With DFT-PBEsol, we obtain for Si2CGe (P63mc) (-2.25% biaxial strain in the (0001) plane) an electronic DOS in a window of about ±0.2 eV centered on the Fermi energy of 0.274 states/eV per atom, an E_strain of 7.571 meV/atom and an average in-plane stress (σ_xx + σ_yy)/2 (tensile > 0) of -1.807 GPa.
Calculations on hexagonal molybdenum monophosphide (+2% biaxial strain in the (11-20) plane) with DFT-r2SCAN yield an electronic DOS in a window of about ±0.2 eV centered on the Fermi energy of 0.382 states/eV per atom, a Fermi-surface average of v_F of 6.273 10⁵ m/s, an unscreened plasma energy averaged over polarisation directions of 5.408 eV, a direction-averaged ρλ of 11.60 10⁻¹⁶ Ω m², an E_strain of 16.85 meV/atom and an average in-plane stress (σ_xx + σ_yy)/2 (tensile > 0) of 9.218 GPa.
Calculations on lithium indium ditelluride (R-3m) with LDA (VWN) yield an electronic DOS in a window of about ±0.2 eV centered on the Fermi energy of 0.310 states/eV per atom and a Fermi-surface average of v_F of 3.293 10⁵ m/s.
Calculations on ScTa₃Zr₂ (P-62m) with DFT-PBEsol yield an electronic DOS in a window of about ±0.2 eV centered on the Fermi energy of 1.262 states/eV per atom, an unscreened plasma energy averaged over polarisation directions of 3.647 eV, an unscreened plasma energy in the basal plane of 3.567 eV, a Drude ħω_p (c-axis component) of 3.801 eV, a direction-averaged ρλ of 11.95 10⁻¹⁶ Ω m² and a basal-plane resistivity scaling figure of merit (ρ_0λ) of 12.99 10⁻¹⁶ Ω m².
With rev-vdW-DF2, we obtain for Pd₃TeSe₅ (R3) an electronic DOS in a window of about ±0.2 eV centered on the Fermi energy of 0.436 states/eV per atom.
With DFT-r2SCAN, we obtain for TaRuCo (P6₃/mmc) an electronic DOS in a window of about ±0.2 eV centered on the Fermi energy of 0.597 states/eV per atom.
With DFT (LDA), we obtain for Pd2AgZn (Fm-3m) an electronic DOS in a window of about ±0.2 eV centered on the Fermi energy of 0.185 states/eV per atom and a Fermi-surface average of v_F of 9.600 10⁵ m/s.
Calculations on Nb₂Pt (I4/mcm) (at 12 GPa) with TASK yield an electronic DOS in a window of about ±0.2 eV centered on the Fermi energy of 0.812 states/eV per atom.